Computed values

- amorphous InGaZnO4 of low density (5.24 g/cm³), O atom (bonded to 2 Ga and 1 Zn; 2.91 Å from the defect) at an O vacancy holding two H (charge 0; as two H on metals; the missing O was bonded to 2 Ga and 2 Zn; nearest metals Ga at 1.8 Å, Zn at 2.1 Å, Ga at 2.7 Å, Zn at 2.7 Å and Zn at 3.6 Å): LAK on r2SCAN geometries (remark: such values missed their lab check; a learned potential made the glass; includes a lasting rearrangement of the glass) quadrupole coupling C_Q of ¹⁷O 5.24 MHz
- the gas-phase reaction MoCp2H2 + NH3 → MoCpH2(NH2) + CpH: PBE0-D3(BJ) magnitude of the transition state's imaginary frequency 1160 cm-1, N-H distance in the transition state (breaking bond) 1.409 Å, Mo-C distance in the transition state (breaking bond) 3.052 Å, C-H distance in the transition state (forming bond) 1.287 Å, Mo-N distance in the transition state (forming bond) 2.122 Å
- gas-phase reaction LaCp3 + NH3 → LaCp2(NH2) + CpH: PBE0-D3(BJ) (remark: not checked against measurements) reaction enthalpy at 298 K 130.3 kJ/mol, reaction entropy at 298 K and 1 bar 69 J/(mol K)
- hydrogenated amorphous silicon nitride (SiN:H) with 20% H (modelled as Si44N62H26), one H2 molecule: r2SCAN+rVV10 (remark: not checked against measurements; the glass is a bond-switching model) solution energy at the lowest site (from the free gas, negative if bound, median over 5 cells) -0.07 eV, solution energy at the lowest site with zero-point energy (from the free gas, negative if bound, median over 5 cells) 0.02 eV
- c-BN, N-site H (H_N), charge +1, 1 unpaired electron, no free-carrier scattering, 1e20 defects/cm³: HSE06 (partly with r2SCAN force constants) + T-matrix and Boltzmann transport (remark: the same calculation in r2SCAN missed its lab check on dopants that give free carriers; the defect's scattering is probably a little low; leaves out scattering by the defect's spin or reorientation; from a small supercell, whose images affect the defect strongly) lattice thermal conductivity at 200 K 484 W/(m K), lattice thermal conductivity at 400 K 251 W/(m K), lattice thermal conductivity at 600 K 219 W/(m K)
- freestanding (111)-oriented HfO2 thin film 4 cation layers thick, cut from the ferroelectric orthorhombic Pca2_1 phase, polar axis c, with 1 × (F⁻ added on the positive face and O replaced by F on the negative face) per 45 Å² cell: r2SCAN+rVV10 (remark: not checked against measurements) mean cation Bader charge in cation layer 1 (counted from the polarization's positive face) 2.65 e, mean cation Bader charge in cation layer 2 (counted from the polarization's positive face) 2.66 e, mean cation Bader charge in cation layer 3 (counted from the polarization's positive face) 2.67 e, mean cation Bader charge in cation layer 4 (counted from the polarization's positive face) 2.65 e
- dissociation of rearranged CHFI2⁺ into CFI2⁺ and H in the gas phase: ωB97M-V//ωB97X-D3(BJ) (remark: not checked against measurements) dissociation energy at 0 K 2.38 eV
- an isolated pair of neutral Rb and Cd atoms, lowest electronic state found, relative to the separate atoms: scalar-relativistic PBE0 (remark: not checked against measurements) interaction energy (3.5 Å apart) -0.024 eV